With r²SCAN+rVV10, we obtain for substitutional vanadium on the W site in a sheet of Ag₂WSe₄ (on 1 of 4 sublattice sites) (remark: doubtful) a net spin moment of the cell of 0.500 μB and a largest spin moment on one atom of 0.050 μB.

Calculations on Fe substituting for Rh (14-fold site) in Sc3RhPt3 [R-3] (1 in 4) with r2SCAN yield a substitution energy of 1.08 eV.

Calculations on Zn substituting for B in AlBNP [P3m1] (1 in 9) with DSH (remark: doubtful) yield a net spin moment of the cell of 0.000 μB and a largest spin moment on one atom of 0.000 μB.

Calculations on neutral Ar at an interstitial site in Sr₂Rh₅Zn₅ [Pmmm, orthorhombic] (24-atom supercell, referenced to the pure elements) with HSE06 (remark: doubtful: it includes the strain energy of another functional's geometry) yield a defect formation energy of 4.35 eV.

With PBEsol, we obtain for the (100) facet of Sr₂RuCuO₆ [I4/m, tetragonal] (7.9 Å thick film) a surface energy of 0.83 J/m².

With PBEsol, we obtain for the (112̄0) facet of KTbS₂ [R3̄m, rhombohedral] (4.0 Å thick film) a largest spin moment on one atom of 5.858 μB.

With rVV10, we obtain for an atomically thin sheet of AlBiSe [P2₁/m, monoclinic] (2-layer-thick film) an ionization potential of 4.45 eV.

With r²SCAN+rVV10, we obtain for a neutral Se-site vacancy (site 2 of 3) in TaWSe₃Te [Imm2, orthorhombic] (24-atom host supercell) a density of states within about 0.4 eV of the Fermi level of 0.425 states/eV per atom.

With HSE06, we obtain for Sb₂Ga₂O₄SeS [I4mm, tetragonal] a hole mass (harmonic mean over directions) of 0.609 m_e.

With r2SCAN, we obtain for a neutral Se-site vacancy in a sheet of Sb₂SSeTe (20-atom host supercell) (remark: doubtful) an ionization potential of 4.85 eV.

Calculations on the (112̄0) facet of HfCu₂ [P6/mmm, hexagonal] (12.7 Å thick film) with LDA (remark: doubtful: it includes the strain energy of another functional's geometry) yield a surface energy of 2.30 J/m².

Calculations on MgAs2P2 [P21/c] with r²SCAN+rVV10 (remark: doubtful: it includes the strain energy of another functional's geometry) yield an energy of mixing from MgP4 and MgAs4 in the P21/c structure of 36.74 meV/atom.

With r²SCAN+SOC, we obtain for substitutional Al on the Si site (6-fold site) in Sc₃Si₅ [P31m, trigonal] (on 1 of 15 sublattice sites) a density of states within about 0.4 eV of the Fermi level of 0.328 states/eV per atom.

With r2SCAN, we obtain for the (100) facet of SrCo₂GeP [I4mm, tetragonal] (7.5 Å thick film) a surface energy of 1.42 J/m².

Calculations on SrAg₂S₂ [I4/mmm, tetragonal] with DD-r²SCANH yield a theoretical band gap of 1.68 eV.

Calculations on the (112̄0) facet of InAlSbAs [P3m1, trigonal] (13.0 Å thick film) with HSE06 yield a mean distance to the nearest neighbour of 2.545 Å, a distance between the film's outermost nuclei of 11.42 Å and a shortest distance between two atoms of 2.405 Å.